{"compound": "Fd-3m SrPd2(110) on Pnma CaTiO3(001)", "method": "r²SCAN+rVV10", "remark": "this method failed a lab check: work of separation", "W_sep [J m⁻²]": 1.31}
{"compound": "P-3m1 SnS2(0001) on P-3m1 Tm2O2S(0001)", "method": "r²SCAN+rVV10", "W_sep [J m⁻²]": 0.521, "minimum interfacial distance [Å]": 3.08, "interfacial dipole [eV]": -0.224}
{"compound": "P6_3/mmc ZrNi3(10-10) on Pm-3m Sr3SnO(110)", "method": "r²SCAN+rVV10", "W_sep [J m⁻²]": 1.41, "minimum interfacial distance [Å]": 2.84, "contact potential difference [eV]": 2.05}
{"compound": "F-43m CdS(110) on Ia-3 Dy2O3(110)", "method": "r²SCAN+rVV10", "W_sep [J m⁻²]": 0.761, "minimum interfacial distance [Å]": 2.17, "interfacial dipole [eV]": 1.63}
{"compound": "Pm-3m LaZn(110) on Pm-3m TbHg(110)", "method": "r²SCAN+rVV10", "W_sep [J m⁻²]": 2.14, "minimum interfacial distance [Å]": 3.14, "contact potential difference [eV]": -0.504}
{"compound": "P6_3/mmc Sr(10-11) on Pm-3m LaPd3(100)", "method": "r²SCAN+rVV10", "W_sep [J m⁻²]": 2.62, "minimum interfacial distance [Å]": 2.72, "contact potential difference [eV]": -2.19}
{"compound": "Fm-3m LiBr(100) on P4/nmm SrTiN2(001), coincidence cell 2", "method": "r²SCAN+rVV10", "W_sep [J m⁻²]": 0.393, "minimum interfacial distance [Å]": 1.98, "interfacial dipole [eV]": 0.842}
{"compound": "Pm-3m FeRh(110) on P63/mmc MoSe2(0001)", "method": "r²SCAN+rVV10", "remark": "this method failed a lab check: work of separation", "W_sep [J m⁻²]": 1.04}